DFT results

Task: estimate the DFT-r2SCAN result for As migration by the interstitial mechanism in rhombohedral LaAlO3 [R-3c] (path: the lowest for long-range travel, charge -1) (remark: rough, as the host's stress is far from linear; depends on the cell's size; a rival form or path lies close; it may have changed its form; not checked against measurements).
Answer: migration barrier at -2% biaxial strain in the (001) plane 1.481 eV, migration barrier at +2% biaxial strain in the (001) plane 0.812 eV and migration barrier at +1% strain under uniaxial stress along [100] in the most favourable orientation 1.055 eV